Simulation summary

When orthorhombic Ag5 Au2 In16 Ni1 (space group No. 23) is calculated with r²SCAN (remark: doubtful: the k-mesh, or the interpolation on it, may be too coarse), the unit-cell parameter a is 9.547 Å, the b-axis lattice constant is 9.571 Å and the unit cell dimension c is 11.50 Å.